When MgVOsIr (F-43m) (compare: mixture) is calculated with DFT (LDA), the volume in the local-density approximation is 13.45 Å³ per atom and the LDA formation energy is -0.263 eV per atom.
When MoRbO₃ (#221) (compare: mixture) is calculated with DFT (LDA), the volume in the local-density approximation is 12.00 Å³ per atom and the LDA formation energy is -2.349 eV per atom.
We ran DFT (LDA) on aluminum diboride (#191) (compare: mixture) and found that its volume in the local-density approximation is 8.25 Å³ per atom and its LDA formation energy is -0.075 eV per atom. When it is measured, the formation enthalpy is -67 kJ/mol (hexagonal).
We ran DFT (LDA) on Cu13Ta6Nb6O36 (C2/m) (compare: mixture) and found that its volume in the local-density approximation is 13.21 Å³ per atom, its LDA formation energy is -2.198 eV per atom and its maximum atomic moment m_max within the LDA is 0.03 Bohr magnetons.